DFT results

When beta-pyrochlore RbOs2O6 (wavelength: 633, thickness: 10) is calculated with GGA-PBEsol, the difference in reflectivity between polarization directions at a wavelength of 633 nm is 0 points and the red-green coordinate a* minus yellow-blue coordinate b* is 78.2.
When hexagonal TaWSe4 [P-6m2] is calculated with r²SCAN, the difference in reflectivity between polarization directions at a wavelength of 633 nm is 6 points.
When Sr4V3O10 [I4/mmm] is calculated with r²SCAN, the difference in reflectivity between polarization directions at a wavelength of 633 nm is 3 points, the mean imaginary relative permittivity ε″ due to interband transitions in the 800–2500 nm range is 3.9, the volume-normalized absorption cross-section of a small spherical particle in water, averaged over λ = 700–1350 nm is 18.8 μm² per μm³ and the volume-normalized absorption cross-section of a small spherical particle in water, averaged over λ = 400–700 nm is 2.6 μm² per μm³.
When cubic Cu7Zn9 [Pm-3m] is calculated with r²SCAN, the difference in reflectivity between polarization directions at a wavelength of 633 nm is 0 points and the red-green coordinate a* minus yellow-blue coordinate b* is 33.6.
When tetragonal La4Al3O10 [I4/mmm] is calculated with r²SCAN, the difference in reflectivity between polarization directions at a wavelength of 633 nm is 6 points, the mean imaginary relative permittivity ε″ due to interband transitions in the 800–2500 nm range is 1.8, the volume-normalized absorption cross-section of a small spherical particle in water, averaged over λ = 700–1350 nm is 6.7 μm² per μm³ and the volume-normalized absorption cross-section of a small spherical particle in water, averaged over λ = 400–700 nm is 5.6 μm² per μm³.
When half-Heusler MgPtSb [F-43m] is calculated with r²SCAN, the difference in reflectivity between polarization directions at a wavelength of 633 nm is 0 points, the mean imaginary relative permittivity ε″ due to interband transitions in the 800–2500 nm range is 9.5, the volume-normalized absorption cross-section of a small spherical particle in water, averaged over λ = 700–1350 nm is 7.4 μm² per μm³ and the volume-normalized absorption cross-section of a small spherical particle in water, averaged over λ = 400–700 nm is 25.7 μm² per μm³.
When tetragonal ordered Zr0.8Ti0.2N [I4/m] is calculated with r²SCAN, the difference in reflectivity between polarization directions at a wavelength of 633 nm is 1 points, the mean imaginary relative permittivity ε″ due to interband transitions in the 800–2500 nm range is 8.1, the volume-normalized absorption cross-section of a small spherical particle in water, averaged over λ = 700–1350 nm is 1.21 μm² per μm³ and the volume-normalized absorption cross-section of a small spherical particle in water, averaged over λ = 400–700 nm is 60.3 μm² per μm³.
When 3R-NbS2 [R3m] (wavelength: 633, thickness: 10) is calculated with r²SCAN, the difference in reflectivity between polarization directions at a wavelength of 633 nm is 9 points.
We ran r²SCAN on trigonal La3P2Te [P-3m1] and found that its difference in reflectivity between polarization directions at a wavelength of 633 nm is 1 points, its mean imaginary relative permittivity ε″ due to interband transitions in the 800–2500 nm range is 7.7, its volume-normalized absorption cross-section of a small spherical particle in water, averaged over λ = 700–1350 nm is 11.9 μm² per μm³ and its volume-normalized absorption cross-section of a small spherical particle in water, averaged over λ = 400–700 nm is 7.3 μm² per μm³.
We ran r²SCAN on trigonal Y2ScS3 [P-3m1] and found that its difference in reflectivity between polarization directions at a wavelength of 633 nm is 2 points.